First-principles data

NH3* + I* -> NH2* + HI* on Mo (111) was studied in rev-vdW-DF2 (remark: the barrier may be too low, as DFT didn't follow the whole path; the saddle is mainly another motion than the bond's breaking), where its N–H distance in the transition state, breaking bond equals 2.99 Å, its H-I bond length in the transition state (forming bond) equals 1.80 Å, its rigid-slab imaginary frequency at the first-order saddle point, given as a positive number equals 105 cm-1, its net QTAIM charge on the adsorbate in the transition state equals -0.70 e and its ZPE correction to the forward barrier equals -0.27 eV.